crystal, system, theory, remark, electron potential energy in vacuum outside the positive polar surface minus that outside the negative one [eV]
a free-standing (101) film of 8 cation layers cut from polar orthorhombic (Pca21) ZrO2, "polar axis c, with 3 × (O replaced by NH) on each face per 37 Å² cell", HSE06 on r2SCAN+rVV10 geometries, not checked against measurements; it may have no barrier to the lower form; sensitive to the arrangement of H; only metastable, -1.68
a free-standing (0001) film of 6 cation layers cut from wurtzite (P63mc) AlN, "2×2 cell, with 1 × (OH⁻ added on the positive face and H⁺ added on the negative face) per 33 Å² cell", r2SCAN+rVV10, "not checked against measurements; unsure, as the film's gap is nearly or fully closed in r2SCAN+rVV10; it may have no barrier to the lower form; sensitive to the arrangement of H; only metastable", -3.46